Simulation summary

- the aqueous cleavage of the Al-N bond of Al(OH)F(H2O)-NHAl(OH)2(H2O) (a cluster model of AlN) by HF with H3O⁺, 3 further explicit waters, etchant at 1 mol/L, its parts already together, a path on which the metal first binds the new group: ωB97M-V/SMD//B3LYP-D4 (remark: this method missed its lab check; the change with temperature is unreliable; the metal has fewer neighbors than in many solids, so may react far more easily than its film; the metal may hold too few waters; ωB97M-V's barriers on metals are below measured ones; forms with a further bridge, which can be much lower, were left out) maximum Gibbs energy rise from the reactants or any minimum to a later transition state at 80 °C 54.0 kJ mol⁻¹, lg(k/s⁻¹) per bond from Eyring theory at 80 °C and c(preassociated etchant) = 1 mol/L 4.9
- aqueous cleavage of the Si-N bond of Si(OPO(OH)2)(OH)2-NHSiH3 (a cluster model of nitride in phosphoric acid) by HF2⁻ with NH4⁺, associative mechanism, 3 additional explicit waters, preformed etchant complex at 1 mol/L: ωB97M-V/SMD//B3LYP-D4 (remark: this method missed its lab check; the change with temperature is unreliable; ωB97M-V's Si-N barriers are far below those from measured etch rates) maximum Gibbs energy rise from the reactants or any minimum to a later transition state at 80 °C 32.7 kJ mol⁻¹, lg(k/s⁻¹) per bond from Eyring theory at 80 °C and c(preassociated etchant) = 1 mol/L 8.0
- the aqueous cleavage of the Si-O bond of Si-OH at a corner of the cage Si4O6, whose other corners bear H (a cluster model of SiO2) by water (helped by H3PO4), 3 further explicit waters, etchant at 1 mol/L, associative path: ωB97M-V/SMD//B3LYP-D4 (remark: this method missed its lab check; the change with temperature is unreliable; a structure keeps a stray imaginary mode) maximum Gibbs energy rise from the reactants or any minimum to a later transition state at 80 °C 70.6 kJ mol⁻¹, lg(k/s⁻¹) per bond from Eyring theory at 80 °C and c(etchant) = 1 mol/L 2.4, maximum Gibbs energy rise from the reactants or any minimum to a later transition state at 160 °C 87.7 kJ mol⁻¹, lg(k/s⁻¹) per bond from Eyring theory at 160 °C and c(etchant) = 1 mol/L 2.4
- HF/H₃PO₄-induced Si–O scission in Si(OSiH₃)₃-OSiH₃ (a cluster mimicking SiO₂) in aqueous medium, associative mechanism, 3 additional explicit waters, preformed etchant complex at 1 mol/L: ωB97M-V/SMD//B3LYP-D4 (remark: this method missed its lab check; the change with temperature is unreliable) maximum Gibbs energy rise from the reactants or any minimum to a later transition state at 80 °C 84.1 kJ mol⁻¹, lg(k/s⁻¹) per bond from Eyring theory at 80 °C and c(preassociated etchant) = 1 mol/L 0.4, maximum Gibbs energy rise from the reactants or any minimum to a later transition state at 160 °C 104.0 kJ mol⁻¹, lg(k/s⁻¹) per bond from Eyring theory at 160 °C and c(preassociated etchant) = 1 mol/L 0.4
- the aqueous cleavage of the Ga-O bond of Ga(OH)2(H2O)-OIn(OH)2(H2O) (a cluster model of an oxide of In, Ga, Zn or Sn, such as IGZO or ITO) by HF2⁻, 3 further explicit waters, etchant at 1 mol/L, a path on which the metal first binds the new group: ωB97M-V/SMD//B3LYP-D4 (remark: this method missed its lab check; the change with temperature is unreliable; rough, as its top isn't a saddle; the metal has fewer neighbors than in many solids, so may react far more easily than its film; the metal may hold too few waters; ωB97M-V's barriers on metals are below measured ones; forms with a further bridge, which can be much lower, were left out) maximum Gibbs energy rise from the reactants or any minimum to a later transition state at 80 °C 37.2 kJ mol⁻¹, lg(k/s⁻¹) per bond from Eyring theory at 80 °C and c(etchant) = 1 mol/L 7.4
- the aqueous oxidation of the Si-Si bond of SiH(SiH3)2-SiH3 (a cluster model of silicon) by HO2⁻, 2 further explicit waters, etchant at 1 mol/L, multistep oxidation: ωB97M-V/SMD//B3LYP-D4 (remark: this method missed its lab check; the change with temperature is unreliable) maximum Gibbs energy rise from the reactants or any minimum to a later transition state at 80 °C 65.0 kJ mol⁻¹, lg(k/s⁻¹) per bond from Eyring theory at 80 °C and c(etchant) = 1 mol/L 3.2
- Sc–O bond cleavage in Sc(OH)₂(H₂O)-OSc(OH)₂(H₂O) (a cluster model of Sc₂O₃) by HF together with H₃O⁺ in aqueous solution, pathway with the new ligand coordinating to the metal first, 3 additional explicit waters, preformed etchant complex at 1 mol/L: ωB97M-V/SMD//B3LYP-D4 (remark: this method missed its lab check; the change with temperature is unreliable; the metal has fewer neighbors than in many solids, so may react far more easily than its film; the metal may hold too few waters; ωB97M-V's barriers on metals are below measured ones; forms with a further bridge, which can be much lower, were left out) maximum Gibbs energy rise from the reactants or any minimum to a later transition state at 80 °C 46.3 kJ mol⁻¹, lg(k/s⁻¹) per bond from Eyring theory at 80 °C and c(preassociated etchant) = 1 mol/L 6.0
- Si–Ge bond scission in aqueous SiH₂(OH)-GeH₃, a molecular model of SiGe, by H2O with the aid of H₃PO₄, 3 extra explicit H2O, [etchant] = 1 M, direct route, no adduct: ωB97M-V/SMD//B3LYP-D4 (remark: this method missed its lab check; the change with temperature is unreliable; ωB97M-V's barriers for Ge and SiGe are far above those from measured etch rates) maximum Gibbs energy rise from the reactants or any minimum to a later transition state at 80 °C 108.5 kJ mol⁻¹, lg(k/s⁻¹) per bond from Eyring theory at 80 °C and c(etchant) = 1 mol/L -3.2, maximum Gibbs energy rise from the reactants or any minimum to a later transition state at 160 °C 123.7 kJ mol⁻¹, lg(k/s⁻¹) per bond from Eyring theory at 160 °C and c(etchant) = 1 mol/L -2.0
- Ge-Si bond oxidation of the SiGe model cluster GeH(SiH₃)₂-SiH₃ by aqueous peroxyacetic acid/HF, concerted oxidation pathway, 3 extra explicit waters, 1 mol L⁻¹ pre-associated etchant: ωB97M-V/SMD//B3LYP-D4 (remark: this method missed its lab check; the change with temperature is unreliable; ωB97M-V's barriers for Ge and SiGe are far above those from measured etch rates) maximum Gibbs energy rise from the reactants or any minimum to a later transition state at 80 °C 128.9 kJ mol⁻¹, lg(k/s⁻¹) per bond from Eyring theory at 80 °C and c(preassociated etchant) = 1 mol/L -6.2
- aqueous cleavage of the Si-Si bond of SiH(OSiH3)(SiH3)-SiH3 (a cluster model of silicon's native oxide) by HF with H3O⁺, extra explicit H2O: 3, etchant: 1 mol/L, preassociated, pathway: direct, no adduct: ωB97M-V/SMD//B3LYP-D4 (remark: this method missed its lab check; the change with temperature is unreliable) maximum Gibbs energy rise from the reactants or any minimum to a later transition state at 80 °C 137.9 kJ mol⁻¹, lg(k/s⁻¹) per bond from Eyring theory at 80 °C and c(preassociated etchant) = 1 mol/L -7.5
- Hf–O bond scission in Hf(OH)₃-OHf(OH)₃, a molecular model of HfO₂, via acidic hydrolysis with H₃O⁺ in water, 1 M etchant, +4 explicit H2O, hydrolytic cleavage: ωB97M-V/SMD//B3LYP-D4 (remark: this method missed its lab check; the change with temperature is unreliable; the metal has fewer neighbors than in many solids, so may react far more easily than its film; the metal may hold too few waters; ωB97M-V's barriers on metals are below measured ones; forms with a further bridge, which can be much lower, were left out) maximum Gibbs energy rise from the reactants or any minimum to a later transition state at 80 °C 61.1 kJ mol⁻¹, lg(k/s⁻¹) per bond from Eyring theory at 80 °C and c(etchant) = 1 mol/L 3.8, maximum Gibbs energy rise from the reactants or any minimum to a later transition state at 160 °C 62.3 kJ mol⁻¹, lg(k/s⁻¹) per bond from Eyring theory at 160 °C and c(etchant) = 1 mol/L 5.4
- H₂O₂ attack on the Ge-O bond of Ge(OH)₃-OH in water, with the O-O bond of H₂O₂ kept intact, with 3 extra explicit water molecules and 1 M etchant, via an associative route: ωB97M-V/SMD//B3LYP-D4 (remark: this method missed its lab check; the change with temperature is unreliable) maximum Gibbs energy rise from the reactants or any minimum to a later transition state at 80 °C 67.4 kJ mol⁻¹, lg(k/s⁻¹) per bond from Eyring theory at 80 °C and c(etchant) = 1 mol/L 2.9
- aqueous oxidation of the Si-H bond of Si(OSiH3)2(SiH3)-H (a cluster model of silicon's native oxide) by H2O2 with F⁻, microsolvated by 3 additional waters, 1 M etchant with its components preassociated, oxidation via a stepwise route: ωB97M-V/SMD//B3LYP-D4 (remark: this method missed its lab check; the change with temperature is unreliable) maximum Gibbs energy rise from the reactants or any minimum to a later transition state at 80 °C 100.1 kJ mol⁻¹, lg(k/s⁻¹) per bond from Eyring theory at 80 °C and c(preassociated etchant) = 1 mol/L -1.9
- aqueous cleavage of the Si-O bond of Si(OSiH3)2(O⁻)-OSiH3 (a cluster model of SiO2 in an alkali) by water, +3 explicit H2O, pure H2O, associative: ωB97M-V/SMD//B3LYP-D4 (remark: this method missed its lab check; the change with temperature is unreliable) maximum Gibbs energy rise from the reactants or any minimum to a later transition state at 80 °C 71.0 kJ mol⁻¹, log10 of the pseudo-first-order Eyring rate constant per bond in s⁻¹ at 80 °C in pure water 2.4, maximum Gibbs energy rise from the reactants or any minimum to a later transition state at 160 °C 74.4 kJ mol⁻¹, log10 of the pseudo-first-order Eyring rate constant per bond in s⁻¹ at 160 °C in pure water 4.0
- W–O bond scission in aqueous WO₂(OH)-OWO₂OH, a molecular model of WO₃, by H2O with the aid of NH₃, 1 M etchant, +3 explicit H2O, hydrolytic cleavage: ωB97M-V/SMD//B3LYP-D4 (remark: this method missed its lab check; the change with temperature is unreliable; the vibrations don't confirm a saddle; the metal has fewer neighbors than in many solids, so may react far more easily than its film; the metal may hold too few waters; ωB97M-V's barriers on metals are below measured ones; forms with a further bridge, which can be much lower, were left out) maximum Gibbs energy rise from the reactants or any minimum to a later transition state at 80 °C 44.6 kJ mol⁻¹, lg(k/s⁻¹) per bond from Eyring theory at 80 °C and c(etchant) = 1 mol/L 6.3
- the aqueous oxidation of the Ge-H bond of Ge(SiH3)2(OH)-H (a cluster model of SiGe) by H2O2, 3 further explicit waters, etchant at 1 mol/L, multistep oxidation: ωB97M-V/SMD//B3LYP-D4 (remark: this method missed its lab check; the change with temperature is unreliable; probably too high, as this functional overestimates saddles with a long O-O bond; ωB97M-V's barriers for Ge and SiGe are far above those from measured etch rates) maximum Gibbs energy rise from the reactants or any minimum to a later transition state at 80 °C 161.0 kJ mol⁻¹, lg(k/s⁻¹) per bond from Eyring theory at 80 °C and c(etchant) = 1 mol/L -10.9